DFT results

[r²SCAN] LaPtAs (I41md), (110) surface, 5.9 Å film: average nearest-neighbor distance ⟨dNN⟩ = 2.598 Å, film thickness t from the outermost nuclear positions = 4.528 Å, minimum nearest-neighbour distance = 2.420 Å
[optB88-vdW] La2Pd4Ga3Si (C222), Cd substituting for Ga (4-fold site), 1 in 9: density of states within about 0.4 eV of the Fermi energy = 0.583 states/eV per atom
[r²SCAN] ordered InP0.875As0.125 (Pmmm, orthorhombic), neutral interstitial lithium, 32-atom supercell: density of states within about 0.4 eV of the Fermi energy = 0.387 states/eV per atom
[SevenNet-0 (machine-learned potential)] calcium lead telluride CaPb2Te3 (Immm, orthorhombic): ΔHf = -0.83 eV per atom
[rev-vdW-DF2] intermetallic Sc2PdAg(110) slab (Fm-3m, cubic), film thickness 4.7 Å: theoretical energy gap = 0.00 eV
[r²SCAN] yttrium palladium silicide YPd5Si (P4/mmm, tetragonal), neutral antisite silicon on the palladium sublattice (11-fold site), relative to the pure elements, supercell of 28 atoms: formation energy = 1.93 eV
[rVV10] PdSnS4 (P2/m) (remark: doubtful: it relaxed to a cell whose proportions differ from the given one's by over 8%): density of states within about 0.2 eV of the Fermi energy = 0.080 states/eV per atom
[r²SCAN] zirconium titanium nitride Zr4Ti3N7 (P-1, triclinic), neutral antisite titanium on the zirconium sublattice (site 1 of 2), 28-atom supercell: density of states within about 0.4 eV of the Fermi energy = 0.394 states/eV per atom
[r²SCAN] ordered In0.2Ga0.8As(100) slab (I-4m2, tetragonal), film thickness 6.1 Å: surface energy σ = 0.72 J/m2
[r²SCAN+rVV10] 1T-PdSe2 (P-3m1), neutral Pd vacancy, 27-atom cell: mean outward NN displacement Δr around the defect = 0.061 Å, displacement d_max of the most displaced host atom = 0.069 Å
[MACE-MPA-0 (machine-learned potential)] intermetallic Ca3Pt2Au (Cmmm, orthorhombic): bulk modulus K = 64 GPa
[r²SCAN] intermetallic Co2PtNi3Al6, thin (100)-oriented layer, ~12 Å thick ({102} of the parent tetragonal lattice) (remark: doubtful): WF = 4.76 eV
[PBEsol] intermetallic HfTiCu3(100) slab (P4/nmm, tetragonal), film thickness 9.5 Å: surface energy σ = 2.27 J/m2
[r²SCAN] Mn5Al8 (R3m) (remark: doubtful): density of states within about 0.4 eV of the Fermi energy = 0.530 states/eV per atom, spin polarization around the Fermi energy = -24.77 %, maximum atom-resolved spin moment = 2.635 Bohr magnetons
[rVV10] ZrTi2SnS8 (P3m1), Cl substituting for S (site 2 of 8), 1 in 24 (remark: doubtful: the moment doesn't fit the electron count, so bands are partly filled on this k-mesh): net spin magnetisation per cell = 0.572 Bohr magnetons, maximum atom-resolved spin moment = 0.074 Bohr magnetons
[r²SCAN+rVV10] tin platinum selenide Sn2PtSe6 (C2/m, monoclinic), two-dimensional crystal, layer number N = 1: cleaving energy = 0.30 J/m2
[HSE12] intermetallic CaAu2In (Fm-3m, cubic), neutral antisite gold on the indium sublattice, 32-atom supercell: density of states within about 0.4 eV of the Fermi energy = 0.292 states/eV per atom
[PET-MAD-S 1.6 (machine-learned potential)] InAl3GaP3As2 (Cm): Hill-averaged shear modulus GH = 40.41 GPa, polycrystalline Young's modulus (Hill) = 101.8 GPa, highest phonon frequency at q = 0 for the cell used in the calculation = 430.7 cm-1, energy of mixing ΔE_mix (reference states: InAl4P3As2 and InGa4P3As2, both in space group Imm2) = 3.091 meV per atom, Voigt-Reuss-Hill Poisson ratio ν_VRH = 0.260, Vickers hardness HV from an empirical formula = 6.102 GPa
[SevenNet-l3i5 (machine-learned potential)] lithium ytterbium copper phosphide LiYbCu2P2 (P-3m1, trigonal), neutral antisite phosphorus on the copper sublattice, relative to the pure elements, supercell of 24 atoms: formation energy = 1.03 eV
[r²SCAN] Al16 As5 P10 Si1 (Cc, monoclinic), distant dopant pair: closest separation of the Si atom pair = 7.534 Å
[PBEsol] intermetallic Li3TbBi2(11-20) slab (P-3m1, trigonal), film thickness 9.2 Å: theoretical energy gap = 0.00 eV
[vdW-DF3-opt2] Hf2Mo3Si4 (P21/c), (100) surface, 12.5 Å film: density of states within about 0.2 eV of the Fermi energy = 0.629 states/eV per atom
[r²SCAN] intermetallic HfPdZn2 (F-43m, cubic), neutral zinc vacancy (next to 4 Hf and 4 Zn), 32-atom supercell: density of states within about 0.4 eV of the Fermi energy = 0.446 states/eV per atom
[PET-OMat-S (machine-learned potential)] ordered Cd0.4Hg0.6Se0.4Te0.6 (Cm, monoclinic): mean atomic volume = 34.2 A^3/atom
[HSE06] intermetallic ScTiAl6 (P4/mmm, tetragonal), neutral titanium vacancy, 64-atom supercell: density of states within about 0.4 eV of the Fermi energy = 0.294 states/eV per atom
[HSE06] MnFeAl2 (Cmcm) (remark: doubtful: it includes the strain energy of another functional's geometry): ΔHf = 0.02 eV per atom
[HSE06] CsCl-type SmRh: density of states within about 0.2 eV of the Fermi energy = 1.433 states/eV per atom, spin polarization around the Fermi energy = 77.06 %, maximum atom-resolved spin moment = 5.737 Bohr magnetons
[N12-SX] Be1 Cd4 S1 Se4(11-20) slab (R3m, rhombohedral), film thickness 8.2 Å: E_vac − E_CBM = 3.67 eV
[r²SCAN] intermetallic TaWMo4Al2(11-20) slab (R-3m, rhombohedral), film thickness 4.4 Å: average nearest-neighbor distance ⟨dNN⟩ = 2.569 Å, film thickness t from the outermost nuclear positions = 2.994 Å, minimum nearest-neighbour distance = 2.464 Å
[PBEsol] As2 Ga6 P3 Sb1 (Pmm2, orthorhombic), neutral antisite antimony on the phosphorus sublattice (site 2 of 3), relative to the pure elements, supercell of 24 atoms: formation energy = 0.77 eV
[r²SCAN+D3(BJ)] S2 Si1 (P2_1/c, monoclinic), substitutional tellurium impurity at the sulfur site (site 2 of 2), 1 in every 24 substituted: theoretical widest band gap in the vicinity of the Fermi level = 2.696 eV, theoretical E_LUMO − E_HOMO = 2.696 eV
[LDA] yttrium indium oxide YInO3 (P6_3cm, hexagonal), substitutional bismuth impurity at the indium site, 1 in every 6 substituted (remark: doubtful: it includes the strain energy of another functional's geometry): ΔE_sub = 2.23 eV